{"formula": "Cd1 Ga4 P4 S1", "sg": "R3m, #160", "xc": "HLE16", "theoretical E_gap [eV]": 2.01}
{"formula": "Ge3Sn6C", "sg": "R3m", "case": "at 6 GPa", "xc": "r²SCAN", "density of states within about 0.2 eV of the Fermi energy [states/eV per atom]": 0.132}
{"formula": "Li1 Mg2 N1 Te1", "sg": "P4/mmm, #123", "xc": "PBEsol", "remark": "without LO-TO splitting", "top zone-centre optical mode [cm^-1]": 510}
{"formula": "Hf1 N4 Ti2 Zr1", "sg": "P3m1, #156", "xc": "r²SCAN", "electron-phonon resistivity at 300 K [μΩ-cm]": 23.9}
{"formula": "Pt1 S6 Se2 Sn3", "sg": "P3m1, #156", "xc": "r2SCAN+rVV10", "lowest optical phonon frequency at Γ (imaginary shown as negative) [cm^-1]": 16.36}
{"formula": "La1 N6 Sc5", "sg": "P-3m1, #164", "xc": "HSE12s+SOC", "cell volume per atom [Å³ per atom]": 12.3}
{"formula": "Cd2 Mg1 S3", "sg": "P3m1, #156", "case": "biaxial ε_∥ = -1%, (0001) plane", "xc": "LDA", "theoretical lowest direct bandgap [eV]": 1.563}
{"formula": "Au1 Li1 Nb1", "sg": "Cmme, #67", "case": "cell parameters taken from NbAuAg", "xc": "r2SCAN+SOC", "density of states within about 0.2 eV of the Fermi energy [states/eV per atom]": 0.455}